monoclinic InO4V [C2/m], Ga on the In site (site 2 of 2), on 1 of 4 sublattice sites; r2SCAN; ΔE_sub 0.0 eV
AlAsIn6P6 [R3m], Ga on the In site (site 1 of 6), on 1 of 18 sublattice sites; r2SCAN; ΔE_sub -0.2 eV
HfGaAl2 [I4/mmm], Si substituting for Al, 1 in 18; r2SCAN; ΔE_sub 0.0 eV
Co3Sn2Ti2 [R3m], Cu on the Co site (site 3 of 3), on 1 of 12 sublattice sites; PET-OMat-S (machine-learned potential); ΔE_sub 0.6 eV
Pb3SeSn3Te5 [P2/m], Bi on the Pb site (next to 6 Te), on 1 of 6 sublattice sites; r2SCAN; ΔE_sub 1.3 eV
MoS3SeW [Pmc21], Br on the S site (site 3 of 3), on 1 of 12 sublattice sites; SevenNet-l3i5+D3(BJ) (machine-learned potential); ΔE_sub 0.6 eV
SrZn2 [P6/mmm], Ga on the Zn site, on 1 of 24 sublattice sites; HSE06; ΔE_sub -0.5 eV
CaCu2GeS4 [I-42m], P substituting for S, 1 in 16; HSE06 (remark: doubtful: it includes the strain energy of another functional's geometry); ΔE_sub 1.9 eV
GaRu4Zr3 [R-3m], Si on the Ga site, on 1 of 4 sublattice sites; MACE-MPA-0 (machine-learned potential); ΔE_sub -0.2 eV
rocksaline MgMoN2, Zr on the Mo site, on 1 of 8 sublattice sites; HSE06 (remark: doubtful: it includes the strain energy of another functional's geometry); ΔE_sub 0.1 eV
AsRuSe [P21], Ge on the As site (site 1 of 2), on 1 of 12 sublattice sites; PBEsol; ΔE_sub 0.8 eV
Ga2Mg5 [C2/c], Zn on the Ga site, on 1 of 8 sublattice sites; HSE06; ΔE_sub 0.4 eV
β-GaS [P63/mmc], Ge on the S site, on 1 of 16 sublattice sites; r2SCAN+D3(BJ)-ATM; ΔE_sub 3.6 eV
Cu2ZnSiS4 [Pmn21], Sb substituting for Si, 1 in 4; r2SCAN; ΔE_sub 2.7 eV
CdTe4Zn3 [P1], Ga on the Cd site, on 1 of 4 sublattice sites; LDA (remark: doubtful: it includes the strain energy of another functional's geometry); ΔE_sub 0.7 eV
IrV3Zr2 [R-3m], Mn on the vanadium site, on 1 of 12 sublattice sites; r2SCAN; ΔE_sub 0.4 eV
FH2ORb [Pnma], Se on the F site, on 1 of 8 sublattice sites; PBEsol; ΔE_sub 5.5 eV
AlAsGa2Sb2 [P2], Ge on the Sb site (site 3 of 3), on 1 of 8 sublattice sites; LDA (remark: doubtful: it includes the strain energy of another functional's geometry); ΔE_sub 0.4 eV
CdGeNa2Se4 [I-4], Sb on the Ge site, on 1 of 4 sublattice sites; r2SCAN+D3(BJ) (remark: doubtful: it includes the strain energy of another functional's geometry); ΔE_sub 1.3 eV
Ag2Se2SnTe [Cm], P on the Te site, on 1 of 6 sublattice sites; vdW-DF2 (remark: doubtful: it includes the strain energy of another functional's geometry); ΔE_sub 0.7 eV
scheelite-type BaMoO4 [I41/a], Pd substituting for Mo, 1 in 4; r2SCAN+rVV10; ΔE_sub 11.5 eV
Ca2InNi4Sb3 [C222], La on the Ca site, on 1 of 6 sublattice sites; LDA (remark: doubtful: it includes the strain energy of another functional's geometry); ΔE_sub -0.8 eV
AlB6Cr4 [Cmmm], In on the Al site, on 1 of 4 sublattice sites; r2SCAN; ΔE_sub 2.1 eV
AlCa2Cu4Ge3 [C222], Co on the Cu site (site 2 of 3), on 1 of 12 sublattice sites; HSE06; ΔE_sub -0.2 eV